Task: estimate the r2SCAN ΔSCF on r2SCAN+rVV10 geometries result for a Cl atom (in CH3Cl2Si; bonded to Si, and to Hf of the surface) of reacted SiMeCl3 (split into CH3Cl2Si (on Hf and O) and Cl (on Hf)) on hydroxylated monoclinic HfO2(-111), with 2.3 terminal OH and 2.3 bridging OH per nm² (coverage 0.76 per nm²) (remark: its lab check passed, but had no case like this; other products may be lower).
Answer: Cl 2p3/2 binding energy (referenced to the vacuum level of the adsorbate-free surface, calibrated to one measured line) 205.14 eV